According to DFT-PBEsol, a (001) slab of B1 SrS (8.9 Å slab) has a calculated smallest direct gap of 2.355 eV. As measured, bulk SrS (NaCl type, Fm-3m) has a smallest direct gap of 4.83 eV (single crystal, 2 K, direct gap at X point). According to DFT (r2SCAN), a (11-20) slab of ordered In0.5Ga0.5Te (space group #166) (4.3 Å slab) has a calculated smallest direct gap of 0.823 eV. According to PBE0@PBE, a (110) slab of Hf1 S4 Sn1 (space group #74) (7.8 Å slab) has a calculated smallest direct gap of 2.523 eV. According to LAK, the (100) surface of alpha-PbO2-type GeO2 (space group Pbcn) (8.6 Å film) has a calculated smallest direct gap of 2.764 eV. Experimentally, bulk GeO2 (rutile, P42/mnm) has a band gap of 4.68 eV. At the DFT (r2SCAN) level, a (100) slab of Al1 Ge1 Na1 (space group #129) (8.4 Å slab) (remark: doubtful: the gap is so narrow that the bands may be crossed or inverted) shows a calculated smallest direct gap of 0.192 eV. According to PBE+D3, the (111) surface of vacancy-ordered double perovskite Cs2SnCl6 (space group Fm-3m) (17.9 Å film) has a calculated smallest direct gap of 2.449 eV. Experimentally, bulk Cs2SnCl6 (vacancy-ordered double perovskite, Fm-3m) has a band gap of 3.9 eV. At the DFT-PBEsol level, LiBaBi (space group P-6m2) shows a calculated smallest direct gap of 0.327 eV. According to TPSS, a (010) slab of La1 O6 Sc2 Y1 (space group #8) (6.9 Å slab) has a calculated smallest direct gap of 2.908 eV.